Task: estimate the DFT (PBEsol) result for the (101) surface of LiMgN (space group P42/mmc) (8.6 Å film).
Answer: mean distance to the nearest neighbour 2.083 Å, distance between the film's outermost nuclei 7.241 Å and shortest distance between two atoms 2.040 Å

Task: estimate the DFT (PBE) result for the (11-20) surface of Cd2ZnTe3 (space group P3m1) (9.2 Å film).
Answer: mean distance to the nearest neighbour 2.732 Å, distance between the film's outermost nuclei 7.578 Å and shortest distance between two atoms 2.628 Å

Task: estimate the DFT (r2SCAN) result for the (100) surface of In3P2As (space group I4/mmm) (5.9 Å film).
Answer: mean distance to the nearest neighbour 2.713 Å, distance between the film's outermost nuclei 4.073 Å and shortest distance between two atoms 2.684 Å

Task: estimate the DFT (PBEsol) result for a (010)-oriented TiSiN₂O surface (space group Cc, monoclinic) (8.7 Å film).
Answer: mean distance to the nearest neighbour 1.701 Å, distance between the film's outermost nuclei 8.364 Å and shortest distance between two atoms 1.623 Å

Task: estimate the DFT (PBEsol) result for the (11-20) surface of GaAlNP (space group P3m1) (5.3 Å film).
Answer: mean distance to the nearest neighbour 1.975 Å, distance between the film's outermost nuclei 4.316 Å and shortest distance between two atoms 1.803 Å

Q: What does DFT (PBE) give for a (100)-oriented Pd₂GeSi surface (space group Pmn2₁, orthorhombic) (3.5 Å film)?
A: The mean distance to the nearest neighbour is 2.355 Å, the distance between the film's outermost nuclei is 2.650 Å and the shortest distance between two atoms is 2.302 Å.

Q: What does DFT (PBEsol) give for a (010)-oriented W₃MoSi₈ surface (space group Immm, orthorhombic) (7.8 Å film)?
A: The mean distance to the nearest neighbour is 2.536 Å, the distance between the film's outermost nuclei is 6.330 Å and the shortest distance between two atoms is 2.522 Å.

Task: estimate the DFT (PBEsol) result for a (112̄0)-oriented CoCu surface (space group P6̄m2, hexagonal) (4.9 Å film).
Answer: mean distance to the nearest neighbour 2.349 Å, distance between the film's outermost nuclei 3.645 Å and shortest distance between two atoms 2.297 Å

Q: What does DFT (PBE) give for a (110)-oriented TiNiSi surface (space group F4̄3m, cubic) (5.9 Å film)?
A: The mean distance to the nearest neighbour is 2.341 Å, the distance between the film's outermost nuclei is 3.934 Å and the shortest distance between two atoms is 2.324 Å.

Task: estimate the DFT (PBEsol) result for a (100)-oriented B27 TiSi surface (9.7 Å film).
Answer: mean distance to the nearest neighbour 2.445 Å, distance between the film's outermost nuclei 8.088 Å and shortest distance between two atoms 2.372 Å

Task: estimate the DFT (PBEsol) result for a (100)-oriented HgIn₂ surface (space group I4/mmm, tetragonal) (3.4 Å film).
Answer: mean distance to the nearest neighbour 2.955 Å, distance between the film's outermost nuclei 2.989 Å and shortest distance between two atoms 2.955 Å

Q: What does PBE+D3(BJ) give for a two-dimensional crystal of beta-InSe (space group P6₃/mmc, hexagonal) (2 layers)?
A: The mean distance to the nearest neighbour is 2.663 Å, the height between the outermost atoms is 13.77 Å and the mean spacing of the layers is 8.386 Å.

Task: estimate the DFT (r2SCAN) result for the (11-20) surface of NaSnP (space group P63mc) (3.9 Å film).
Answer: mean distance to the nearest neighbour 2.586 Å, distance between the film's outermost nuclei 1.934 Å and shortest distance between two atoms 2.473 Å

Q: What does rev-vdW-DF2 give for a two-dimensional crystal of GeSb₂Se₂Te₂ (space group R3m, rhombohedral) (1 layer)?
A: The mean distance to the nearest neighbour is 2.868 Å, the height between the outermost atoms is 10.75 Å and the lattice constant a is 4.127 Å.

Task: estimate the DFT (PBE) result for the (10-10) surface of MgZnO2 (space group R-3m) (5.3 Å film).
Answer: mean distance to the nearest neighbour 1.931 Å, distance between the film's outermost nuclei 5.822 Å and shortest distance between two atoms 1.772 Å

Q: What does r2SCAN+rVV10 give for a sheet of Ti2CTe2 (space group I4/mmm) (3 layers)?
A: The mean distance to the nearest neighbour is 2.377 Å, the height between the outermost atoms is 17.13 Å and the mean spacing of the layers is 6.616 Å.

Q: What does DFT (LDA) give for a (001)-oriented monoclinic GaAlO₃ surface (5.5 Å film)?
A: The mean distance to the nearest neighbour is 1.894 Å, the distance between the film's outermost nuclei is 4.010 Å and the shortest distance between two atoms is 1.870 Å.

Task: estimate the DFT (PBE) result for a (112̄0)-oriented TaNbN₂ surface (space group P6̄m2, hexagonal) (5.9 Å film).
Answer: mean distance to the nearest neighbour 2.113 Å, distance between the film's outermost nuclei 4.239 Å and shortest distance between two atoms 2.045 Å

Task: estimate the DFT (PBE) result for a (001)-oriented SnF₂ surface (space group P4₁2₁2, tetragonal) (10.6 Å film).
Answer: mean distance to the nearest neighbour 2.107 Å, distance between the film's outermost nuclei 8.336 Å and shortest distance between two atoms 2.068 Å

Task: estimate the DFT (r2SCAN) result for a two-dimensional crystal of Ni₂Ga₂S₄BrCl₃.
Answer: mean distance to the nearest neighbour 2.319 Å, height between the outermost atoms 5.240 Å, lattice constant a 6.731 Å, lattice constant b 9.844 Å, mean distance from Br to its 2 nearest neighbours 2.407 Å and mean distance from Cl to its 2 nearest neighbours 2.358 Å

Q: What does DFT (PBE) give for a (001)-oriented HfTiSi₄ surface (space group C2/m, monoclinic) (7.2 Å film)?
A: The mean distance to the nearest neighbour is 2.493 Å, the distance between the film's outermost nuclei is 5.531 Å and the shortest distance between two atoms is 2.352 Å.

Q: What does DFT (PBEsol) give for a slab cut parallel to the (101) plane of BaZn₂As₂ (about 8 Å thick (on the ordered crystal's own axes), with Bi for the outermost As)?
A: The mean distance to the nearest neighbour is 2.683 Å, the height between the outermost atoms is 7.689 Å and the distance from a replaced site to the nearest atom of the rest of the film is 2.629 Å.

Q: What does PBE+D3(BJ) give for a two-dimensional crystal of TiSnS₄ (space group P2/m, monoclinic) (1 layer)?
A: The mean distance to the nearest neighbour is 2.472 Å, the height between the outermost atoms is 2.923 Å, the lattice constant a is 3.516 Å and the lattice constant b is 6.220 Å.

Q: What does DFT (LDA) give for the (0001) surface of corundum-type In2O3 (space group R-3c) (9.6 Å film)?
A: The mean distance to the nearest neighbour is 2.056 Å, the distance between the film's outermost nuclei is 7.321 Å and the shortest distance between two atoms is 1.968 Å.